Compound, Space group, Functional, Remark, B_0 [GPa]
Fr3TeSe, P-6, PET-MAD-S 1.6 (machine-learned potential), doubtful, 16
Be2Zn3Se4Te, Imm2, PBEsol, -, 67
CsIrTe2 (cesium iridium telluride), P63/mmc, SOGGA11, -, 36
MgCoNi2C (magnesium cobalt nickel carbide), P4/mmm, PBEsol, -, 202
Sc3HfTi2P6 (scandium hafnium titanium phosphide), C2/m, PET-OMAD-S (machine-learned potential), -, 118
CdGa2SiAs4, I-42m, PBEsol, -, 68
Sr2Ag3AuAl6 intermetallic, P-6m2, HSE06, -, 73
Be2Pb2PAs3, C2, MACE-MPA-0 (machine-learned potential), -, 68